First-principles data

1. Si dangling bond (backed by three O) with B in place of the Si near the interface of nitrided SiO2 on Si(001), 5.9 Å from interface 1 on the amorphous SiO2 side: HISS (remark: one site in one model; not checked against measurements) passivation reaction energy (negative if exothermic) exchanging atoms with α-rhombohedral B and Si (Fermi level at mid-gap of Si) -1.15 eV